Simulation summary

[r2SCAN+rVV10] bare GaAs(110) with an in-plane strain of −3.0%, reaction PH3(g) → PH2* + H* (dissociative adsorption; PH2 goes to the Ga atom and H to the As atom) at two bonded surface atoms (bare Ga and bare As), 1.27 nm² cell: P–Ga distance for the bond formed in the reaction, in the product = 2.33 Å, H–As distance for the bond formed in the reaction, in the product = 1.51 Å